Task: estimate the PBEsol result for antifluorite K2Te (+3% uniaxial strain along [001]).
Answer: energy relative to the unstrained cell 2.301 meV/atom and uniaxial stress, positive in tension 0.574 GPa

Q: What does PBEsol give for Ag3AuCu2Sn2 [Amm2, No. 38]?
A: The elastic Debye temperature is 213.6 K.

Task: estimate the LDA result for Ga2AlN2Sb [Cm, No. 8].
Answer: calculated band gap 0.0 eV

Task: estimate the HSE06 result for HgInSbS [Cm, No. 8] (remark: doubtful: the k-mesh, or the interpolation on it, may be too coarse).
Answer: calculated band gap 0.2 eV

Q: What does r2SCAN give for Na2TaSBr5 [I4mm, No. 107]?
A: The energy of formation is -1.4 eV per atom.

Q: What does TPSS give for Ag4CuAu3Sb4 [I-42m] (remark: doubtful: it includes the strain energy of another functional's geometry)?
A: The energy of formation is 0.0 eV per atom.

Task: estimate the r2SCAN result for ThNF [R-3m, No. 166] (+2.25% biaxial strain in the (0001) plane, other dimensions held).
Answer: energy relative to the unstrained cell 16.77 meV/atom and mean in-plane stress, positive in tension 7.149 GPa

Task: estimate the r2SCAN result for Ca2PdH4 [I4/mmm, No. 139].
Answer: mean electron mass 0.24 electron masses

Q: What does LDA give for YPd7 [Fm-3m, No. 225]?
A: The volume is 15 Å³ per atom.

Task: estimate the r2SCAN result for TiTaMnNi [F-43m, No. 216] (+1% biaxial strain in the (001) plane).
Answer: volume 14 Å³ per atom

Q: What does GW (G0W0@r2SCAN) give for Cu2TlBSe4 [I-4]?
A: The calculated smallest direct gap is 0.429 eV.

Task: estimate the PBEsol result for ordered In0.75Al0.25As [P3m1, No. 156].
Answer: volume 27 Å³ per atom

Task: estimate the PBEsol result for OII-HfO2.
Answer: calculated band gap 3.3 eV
Experiment gives HfO2 (monoclinic, P21/c) a band gap of 6.0 eV (approximate).

Q: What does PBEsol give for MgAu4Sn [F-43m, No. 216]?
A: The lowest optical phonon at the zone centre (negative if imaginary) is -57.62 cm⁻¹.

Task: estimate the HSE06 result for Hg2Zn5S4Se3 [R3m].
Answer: calculated band gap 0.7 eV

Q: What does BEEF-vdW give for ordered Ga0.8Al0.2P0.8As0.2 [Imm2, No. 44] (-1.6% biaxial strain in the (010) plane)?
A: The energy relative to the unstrained cell is 5.949 meV/atom and the mean in-plane stress, positive in tension is -2.753 GPa.